DFT results

Within r²SCAN, monoclinic Bi1 F5 Tl2 (C2, no. 5) is found to have a heat of formation of -2.22 eV/atom.
Within r²SCAN, tetragonal Au1 Nb1 Ti1 (P4/nmm, no. 129) is found to have a heat of formation of -0.32 eV/atom.